DFT results

[DD-RSH-CAM] InGa₂TeSe₂ (P3m1, trigonal), sulfur-on-tellurium substitution (STe) (site 2 of 2), 1 of 8 replaced: theoretical largest gap near E_F = 1.162 eV, theoretical occupied-unoccupied gap = 1.162 eV